Simulation summary

Within DFT (PBEsol), PdPt4 (space group #12) (-0.5% equibiaxial strain in (001)) is found to have a cell volume per atom of 15 Å^3/atom.

Within PET-OMat-S (machine-learned potential), CuY2O4 (space group #139) is found to have a cell volume per atom of 13 Å^3/atom.

Within SevenNet-l3i5+D3(BJ) (machine-learned potential), ordered In0.25Al0.75As (space group #8) (under uniaxial strain of +2% in the [001] direction) is found to have a cell volume per atom of 24 Å^3/atom.

GaIn5N6 (space group #156) (under uniaxial strain of +0.5% in the [0001] direction) was studied in DFT (PBE), where its cell volume per atom equals 15 Å^3/atom.